DFT results

With r²SCAN+SOC, we obtain for ordered Hg0.4Zn0.3Cd0.3S0.6Te0.4 [Cm] (remark: doubtful: it includes the strain energy of another functional's geometry) an energy of mixing ΔE_mix (reference states: Hg2Cd3S3Te2 and Hg2Zn3S3Te2, both in space group R3m) of 1.513 meV atom⁻¹.